1. the gas-phase ligand exchange Rh(hfac)(CO)2 + SiH2Cl2 → RhH(CO)2 + SiHCl2OC(CF3)(CHC(CF3)(O)), hfac: hexafluoroacetylacetonate: transition-state theory with Eckart tunneling on PBE0-D3(BJ)//ωB97X-D3(BJ) (remark: not checked against measurements) base-10 logarithm of the limiting high-pressure rate constant k∞ in cm³ molecule⁻¹ s⁻¹ at 100 °C -27.0, base-10 logarithm of the limiting high-pressure rate constant k∞ in cm³ molecule⁻¹ s⁻¹ at 200 °C -24.6, base-10 logarithm of the limiting high-pressure rate constant k∞ in cm³ molecule⁻¹ s⁻¹ at 300 °C -23.1, base-10 logarithm of the limiting high-pressure rate constant k∞ in cm³ molecule⁻¹ s⁻¹ at 400 °C -22.0
2. gas-phase abstraction by Cl from Cu(acetylacetonate)2, giving Cu(CH3C(O)CHC(CH2)O)(acetylacetonate) + HCl, acac: acetylacetonate: transition-state theory with Eckart tunneling on ωB97M-V//ωB97X-D3(BJ) (remark: not checked against measurements) base-10 logarithm of the limiting high-pressure rate constant k∞ in cm³ molecule⁻¹ s⁻¹ at 100 °C -10.7, base-10 logarithm of the limiting high-pressure rate constant k∞ in cm³ molecule⁻¹ s⁻¹ at 200 °C -10.9, base-10 logarithm of the limiting high-pressure rate constant k∞ in cm³ molecule⁻¹ s⁻¹ at 300 °C -10.9, base-10 logarithm of the limiting high-pressure rate constant k∞ in cm³ molecule⁻¹ s⁻¹ at 400 °C -11.0
3. gas-phase protolysis NiCp2 + PH3 → Ni(PH2)Cp + CpH: transition-state theory with Eckart tunneling on PBE0-D3(BJ)//ωB97X-D3(BJ) (remark: the same calculation in ωB97M-V missed its lab check on rates) base-10 logarithm of the limiting high-pressure rate constant k∞ in cm³ molecule⁻¹ s⁻¹ at 100 °C -27.6, base-10 logarithm of the limiting high-pressure rate constant k∞ in cm³ molecule⁻¹ s⁻¹ at 200 °C -24.4, base-10 logarithm of the limiting high-pressure rate constant k∞ in cm³ molecule⁻¹ s⁻¹ at 300 °C -22.2, base-10 logarithm of the limiting high-pressure rate constant k∞ in cm³ molecule⁻¹ s⁻¹ at 400 °C -20.7
4. the gas-phase protolysis MoCl2F2 + HF → MoClF3 + HCl: transition-state theory with Eckart tunneling on PW6B95-D3(BJ)//ωB97X-D3(BJ) (remark: the same calculation in ωB97M-V missed its lab check on rates) base-10 logarithm of the limiting high-pressure rate constant k∞ in cm³ molecule⁻¹ s⁻¹ at 100 °C -20.0, base-10 logarithm of the limiting high-pressure rate constant k∞ in cm³ molecule⁻¹ s⁻¹ at 200 °C -18.5, base-10 logarithm of the limiting high-pressure rate constant k∞ in cm³ molecule⁻¹ s⁻¹ at 300 °C -17.6, base-10 logarithm of the limiting high-pressure rate constant k∞ in cm³ molecule⁻¹ s⁻¹ at 400 °C -16.8
5. insertion AlF3(g) + SiHCl(g) → Al(SiHClF)F2(g): transition-state theory with Eckart tunneling on ωB97M-V//ωB97X-D3(BJ) (remark: this method missed its lab check on rates; in ωB97M-V at 300 °C it's limited by collisions, so only an upper bound; overstated, as the saddle lies below the reactants; may be far slower at low pressure) base-10 logarithm of the limiting high-pressure rate constant k∞ in cm³ molecule⁻¹ s⁻¹ at 100 °C -9.4, base-10 logarithm of the limiting high-pressure rate constant k∞ in cm³ molecule⁻¹ s⁻¹ at 200 °C -9.4, base-10 logarithm of the limiting high-pressure rate constant k∞ in cm³ molecule⁻¹ s⁻¹ at 300 °C -9.4, base-10 logarithm of the limiting high-pressure rate constant k∞ in cm³ molecule⁻¹ s⁻¹ at 400 °C -9.4
6. gas-phase protolysis TiH(CH3)Cp2 + H2 → TiH2Cp2 + CH4: transition-state theory with Eckart tunneling on PW6B95-D3(BJ)//ωB97X-D3(BJ) (remark: the same calculation in ωB97M-V missed its lab check on rates; part of the path wasn't followed, so the barrier may be higher) base-10 logarithm of the limiting high-pressure rate constant k∞ in cm³ molecule⁻¹ s⁻¹ at 100 °C -18.6, base-10 logarithm of the limiting high-pressure rate constant k∞ in cm³ molecule⁻¹ s⁻¹ at 200 °C -17.6, base-10 logarithm of the limiting high-pressure rate constant k∞ in cm³ molecule⁻¹ s⁻¹ at 300 °C -16.9, base-10 logarithm of the limiting high-pressure rate constant k∞ in cm³ molecule⁻¹ s⁻¹ at 400 °C -16.4
7. gas-phase formation of SiBr3OOH and HBr from SiBr4 and H2O2 by protonolysis: transition-state theory with Eckart tunneling on ωB97M-V//ωB97X-D3(BJ) (remark: this method missed its lab check on rates) base-10 logarithm of the limiting high-pressure rate constant k∞ in cm³ molecule⁻¹ s⁻¹ at 100 °C -26.8, base-10 logarithm of the limiting high-pressure rate constant k∞ in cm³ molecule⁻¹ s⁻¹ at 200 °C -24.1, base-10 logarithm of the limiting high-pressure rate constant k∞ in cm³ molecule⁻¹ s⁻¹ at 300 °C -22.3, base-10 logarithm of the limiting high-pressure rate constant k∞ in cm³ molecule⁻¹ s⁻¹ at 400 °C -20.9
8. Rh(Me-amd)(CO)2 + N2H4 → Rh(NH2NH)(CO)2 + HMe-amd (gas phase), HMe-amd: N,N'-dimethylacetamidine, Me-amd: N,N'-dimethylacetamidinate: transition-state theory with Eckart tunneling on PBE0-D3(BJ)//ωB97X-D3(BJ) (remark: the same calculation in ωB97M-V missed its lab check on rates; overstated, as the saddle lies below the reactants) base-10 logarithm of the limiting high-pressure rate constant k∞ in cm³ molecule⁻¹ s⁻¹ at 100 °C -13.4, base-10 logarithm of the limiting high-pressure rate constant k∞ in cm³ molecule⁻¹ s⁻¹ at 200 °C -12.5, base-10 logarithm of the limiting high-pressure rate constant k∞ in cm³ molecule⁻¹ s⁻¹ at 300 °C -12.6, base-10 logarithm of the limiting high-pressure rate constant k∞ in cm³ molecule⁻¹ s⁻¹ at 400 °C -12.9
9. gas-phase formation of Rh(NH2)3F3 and HF from Rh(NH2)2F4 and NH3 by protonolysis: transition-state theory with Eckart tunneling on ωB97M-V//ωB97X-D3(BJ) (remark: this method missed its lab check on rates; needs a change of spin, so may be far slower) lg(k/cm³ molecule⁻¹ s⁻¹) for reaction on the quartet spin surface at 100 °C and p → ∞ -16.2, lg(k/cm³ molecule⁻¹ s⁻¹) for reaction on the quartet spin surface at 200 °C and p → ∞ -15.4, lg(k/cm³ molecule⁻¹ s⁻¹) for reaction on the quartet spin surface at 300 °C and p → ∞ -14.8, lg(k/cm³ molecule⁻¹ s⁻¹) for reaction on the quartet spin surface at 400 °C and p → ∞ -14.4
10. the gas-phase abstraction SiCl(CH3)3 + SiCl3 → Si(CH3)3 + SiCl4: transition-state theory with Eckart tunneling on r2SCAN-D4//ωB97X-D3(BJ) base-10 logarithm of the limiting high-pressure rate constant k∞ in cm³ molecule⁻¹ s⁻¹ at 100 °C -26.8, base-10 logarithm of the limiting high-pressure rate constant k∞ in cm³ molecule⁻¹ s⁻¹ at 200 °C -24.2, base-10 logarithm of the limiting high-pressure rate constant k∞ in cm³ molecule⁻¹ s⁻¹ at 300 °C -22.6, base-10 logarithm of the limiting high-pressure rate constant k∞ in cm³ molecule⁻¹ s⁻¹ at 400 °C -21.4
11. gas-phase protolysis InCp + HBr → InBr + CpH: transition-state theory with Eckart tunneling on r2SCAN-D4//ωB97X-D3(BJ) (remark: the same calculation in ωB97M-V missed its lab check on rates) base-10 logarithm of the limiting high-pressure rate constant k∞ in cm³ molecule⁻¹ s⁻¹ at 100 °C -14.6, base-10 logarithm of the limiting high-pressure rate constant k∞ in cm³ molecule⁻¹ s⁻¹ at 200 °C -14.2, base-10 logarithm of the limiting high-pressure rate constant k∞ in cm³ molecule⁻¹ s⁻¹ at 300 °C -13.9, base-10 logarithm of the limiting high-pressure rate constant k∞ in cm³ molecule⁻¹ s⁻¹ at 400 °C -13.7
12. the gas-phase oxidative addition PtCl2(CO)2 + Cl2 → PtCl4(CO)2: transition-state theory with Eckart tunneling on r2SCAN-D4//ωB97X-D3(BJ) (remark: the same calculation in ωB97M-V missed its lab check on rates; spin-contaminated; may be far slower at low pressure) base-10 logarithm of the limiting high-pressure rate constant k∞ in cm³ molecule⁻¹ s⁻¹ at 100 °C -38.4, base-10 logarithm of the limiting high-pressure rate constant k∞ in cm³ molecule⁻¹ s⁻¹ at 200 °C -33.2, base-10 logarithm of the limiting high-pressure rate constant k∞ in cm³ molecule⁻¹ s⁻¹ at 300 °C -29.7, base-10 logarithm of the limiting high-pressure rate constant k∞ in cm³ molecule⁻¹ s⁻¹ at 400 °C -27.2